Calculated properties

r²SCAN run on Cu8Ge [I4/mmm] finished: N(E) within ~0.4 eV of E_F = 0.284 states/eV per atom
r2SCAN+D3(BJ) run on InNbTi2 [Cmmm] finished: N(E) within ~0.4 eV of E_F = 1.003 states/eV per atom
GGA-PBEsol run on V2ZnCa3O8 [R-3m] finished: N(E) within ~0.4 eV of E_F = 0.409 states/eV per atom, degree of spin polarisation around E_F = 76.21 %, Γ-point frequency of the computational cell's topmost phonon branch = 699.8 cm⁻¹, largest local magnetic moment (spin contribution) = 0.720 Bohr magnetons
optB88-vdW run on Sn3TeSe8 [R-3m], +2.25% shear strain between [11-20] and [0001] finished: N(E) within ~0.4 eV of E_F = 0.180 states/eV per atom
rev-vdW-DF2 run on Ti3C2Sn MAX phase [P6_3/mmc] finished: N(E) within ~0.4 eV of E_F = 0.343 states/eV per atom
HSE run on AlB2-type MnB2 [P6/mmm] finished: N(E) within ~0.4 eV of E_F = 0.087 states/eV per atom, largest local magnetic moment (spin contribution) = 3.616 Bohr magnetons [experiment: ordered moment 2.6 μB (for Mn, 77 K)]
PBEsol+SOC run on W3CrSb8 [P422] (remark: not the ground state) finished: N(E) within ~0.4 eV of E_F = 0.702 states/eV per atom, largest local magnetic moment (spin contribution) = 2.785 Bohr magnetons, max. abs. orbital moment on a single atom = 0.021 Bohr magnetons
r2SCAN+rVV10 run on Fe6BSi2 [P-62m] finished: N(E) within ~0.4 eV of E_F = 0.415 states/eV per atom, degree of spin polarisation around E_F = -54.36 %, largest local magnetic moment (spin contribution) = 2.490 Bohr magnetons
r2SCAN+rVV10 run on BiSc2O2 [I4/mmm] finished: N(E) within ~0.4 eV of E_F = 0.116 states/eV per atom
vdW-DF-C09 run on FeNi2HgN [P4/mmm] finished: N(E) within ~0.4 eV of E_F = 0.889 states/eV per atom, degree of spin polarisation around E_F = -32.59 %, largest local magnetic moment (spin contribution) = 2.260 Bohr magnetons
r2SCAN+rVV10 run on NiGe2 [Fm-3m] (remark: doubtful) finished: N(E) within ~0.4 eV of E_F = 0.302 states/eV per atom
rVV10 run on FePd3 [P4/mmm] finished: N(E) within ~0.4 eV of E_F = 1.166 states/eV per atom, largest local magnetic moment (spin contribution) = 3.291 Bohr magnetons [experiment: FePd3 (Cu3Au type, Pm-3m): ordered moment 2.7 μB (for Fe)]
HSE run on Zn2AuY3 [P-3m1] finished: N(E) within ~0.4 eV of E_F = 0.558 states/eV per atom
HSE12 run on Ti10CdIn [C2/m], -3% uniaxial strain along [100] finished: N(E) within ~0.4 eV of E_F = 0.636 states/eV per atom
LDA run on ordered TiTa0.5Nb0.5Cu4 [C2/m], +2% biaxial strain in the (010) plane finished: N(E) within ~0.4 eV of E_F = 0.454 states/eV per atom
r²SCAN run on Ni4AgNb [F-43m] finished: N(E) within ~0.4 eV of E_F = 0.720 states/eV per atom, Hill shear modulus = 99.39 GPa, isotropic Young's modulus in the Voigt–Reuss–Hill (VRH) scheme = 258.4 GPa, elastic modulus C11 = 325.1 GPa, elastic modulus C12 = 160.1 GPa, elastic modulus C44 = 112.6 GPa
LDA run on Mo2WVS6Se2 [P1] finished: N(E) within ~0.4 eV of E_F = 0.358 states/eV per atom
HSE06+D3(BJ) run on ordered Ta0.5Nb0.5PtS3Se [Cm] finished: N(E) within ~0.4 eV of E_F = 0.229 states/eV per atom
PBEsol+SOC run on BaIr2O6 [P-31m] finished: N(E) within ~0.4 eV of E_F = 0.450 states/eV per atom
HSE run on Co3Ti2Sc [P4/mmm] finished: N(E) within ~0.4 eV of E_F = 0.337 states/eV per atom
GGA-PBEsol run on AgLiAu6 [Cmmm] (remark: doubtful: it relaxed to a cell whose proportions differ from the given one's by over 8%) finished: N(E) within ~0.4 eV of E_F = 0.267 states/eV per atom, Γ-point frequency of the computational cell's topmost phonon branch = 290.8 cm⁻¹, ΔE_mix vs. I4/mmm Au3Ag and I4/mmm Au3Li = 3.144 meV atom⁻¹
HISS run on In4AuAgCa6 [I4/mmm] finished: N(E) within ~0.4 eV of E_F = 0.421 states/eV per atom, ΔE_mix vs. P4/mmm Ca3AgIn2 and P4/mmm Ca3AuIn2 = 0.545 meV atom⁻¹
AM05 run on Pt6TiHf2Sr3 [Cmmm] finished: N(E) within ~0.4 eV of E_F = 0.591 states/eV per atom
HSE run on AgCu4 [C2/m] finished: N(E) within ~0.4 eV of E_F = 0.239 states/eV per atom, Γ-point frequency of the computational cell's topmost phonon branch = 226.4 cm⁻¹
TPSS run on CuGeSb [P213] (remark: doubtful) finished: N(E) within ~0.4 eV of E_F = 0.438 states/eV per atom
GGA-PBEsol run on Mo2CaO5 [P2_1/m], +3% biaxial strain in the (100) plane, other dimensions held (remark: doubtful: it relaxed to a cell whose proportions differ from the given one's by over 8%) finished: N(E) within ~0.4 eV of E_F = 0.451 states/eV per atom, E_strained − E_unstrained = 19.78 meV atom⁻¹, mean in-plane stress (negative in compression) = 7.561 GPa
r²SCAN run on GeSi5C5Sn [P3m1], +0.8% biaxial strain in the (0001) plane finished: N(E) within ~0.4 eV of E_F = 0.098 states/eV per atom, E_strained − E_unstrained = 2.056 meV atom⁻¹, mean in-plane stress (negative in compression) = 3.123 GPa
WC run on ScLu2S4 [Cm] finished: N(E) within ~0.4 eV of E_F = 0.275 states/eV per atom
r²SCAN run on Ta3Co4Rh [Cmmm] finished: N(E) within ~0.4 eV of E_F = 0.914 states/eV per atom, Γ-point frequency of the computational cell's topmost phonon branch = 261.5 cm⁻¹
r²SCAN run on Ni3Ta8C [P422] finished: N(E) within ~0.4 eV of E_F = 0.718 states/eV per atom
vdW-DF run on TiNbZrN3 [P-3m1] finished: N(E) within ~0.4 eV of E_F = 0.328 states/eV per atom
LDA run on InMn3C [Pm-3m] finished: N(E) within ~0.4 eV of E_F = 1.133 states/eV per atom, degree of spin polarisation around E_F = -31.38 %, largest local magnetic moment (spin contribution) = 2.126 Bohr magnetons